{"compound": "CaYPt4Sn2", "space_group": "P-6m2", "method": "rev-vdW-DF2", "electronic DOS in a window of about ±0.4 eV centered on the Fermi energy [states/eV per atom]": 0.489}
{"compound": "ScNi4Ga", "space_group": "Cmmm", "method": "DFT (LDA)", "electronic DOS in a window of about ±0.4 eV centered on the Fermi energy [states/eV per atom]": 0.695}
{"compound": "Sn2GeSi5", "space_group": "Cmm2", "system": "neutral Sn-on-Ge antisite, 32-atom cell", "method": "DFT-r2SCAN", "mean outward displacement of first-shell atoms from the defect site [Å]": 0.131, "largest displacement of a host atom [Å]": 0.136}
{"compound": "Zn3STe2", "space_group": "P6_3mc", "system": "neutral V(S), 36-atom cell", "method": "DFT-PBEsol", "calculated largest Eg near the Fermi energy [eV]": 0.579, "calculated energy gap between occupied and unoccupied states [eV]": 0.579}
{"compound": "Ge3C(11-20) surface", "space_group": "R-3m", "system": "9.1 Å film", "method": "DFT (LDA)", "electronic DOS in a window of about ±0.2 eV centered on the Fermi energy [states/eV per atom]": 0.329}
{"compound": "LaIn2BiSe4", "space_group": "P2/m", "method": "DFT-PBEsol", "K0 [GPa]": 39}
{"compound": "Fe4NiGa2", "space_group": "R-3m", "method": "PBEsol+DMFT", "maximum PM-phase persistent d-shell moment [Bohr magnetons]": 2.071, "maximum instantaneous local moment of a d shell [Bohr magnetons]": 2.477}
{"compound": "triclinic silver dimolybdate", "system": "Hg(Ag) (5-fold site), 1 in 8", "method": "DFT-PBEsol", "remark": "doubtful", "substitution energy E_sub [eV]": 0.35}
{"compound": "TiV5Mn4", "space_group": "P4/mmm", "system": "(101) surface, 11.2 Å film", "method": "DFT-PBEsol", "surface energy [J/m²]": 3.42}
{"compound": "Ni3In(100) surface", "space_group": "I4/mmm", "system": "5.7 Å film", "method": "PET-OMat-S (machine-learned potential)", "surface energy [J/m²]": 1.66}
{"compound": "Mg2STe", "space_group": "P3m1", "method": "DFT-PBEsol", "mean atomic volume [Å³ per atom]": 27.5}
{"compound": "Sc2RuZn2(101) surface", "space_group": "I4/mmm", "system": "9.4 Å film", "method": "HSE12s", "remark": "doubtful", "electronic DOS in a window of about ±0.2 eV centered on the Fermi energy [states/eV per atom]": 0.275}
{"compound": "Ca2Pt3PdZn4", "space_group": "C222", "method": "DFT-PBEsol", "remark": "doubtful: it relaxed to a cell whose proportions differ from the given one's by over 8%", "electronic DOS in a window of about ±0.4 eV centered on the Fermi energy [states/eV per atom]": 0.303}
{"compound": "GaAlBAs3(100) surface", "space_group": "Imm2", "system": "7.5 Å film", "method": "r2SCAN+D3(BJ)", "ionisation energy [eV]": 4.88}
{"compound": "Ca2PdZn7", "space_group": "P-4m2", "system": "neutral Pd-on-Zn antisite (site 1 of 5), 30-atom cell, from the pure elements", "method": "AM05", "remark": "doubtful: it includes the strain energy of another functional's geometry", "defect formation energy [eV]": -0.72}
{"compound": "CaIn2As2O7", "space_group": "R32", "method": "DFT-HSE06", "calculated largest Eg near the Fermi energy [eV]": 4.242, "calculated energy gap between occupied and unoccupied states [eV]": 4.242}